Compound & Symmetry & Method & Remark & Mixing energy relative to BaLaF5 and SrLaF5 in the C2/c structure [meV atom⁻¹] \\
\hline
BaSrLa2F10 & C2 & PBEsol & doubtful: the cell and its end members may not have kept one structure & 2.264 \\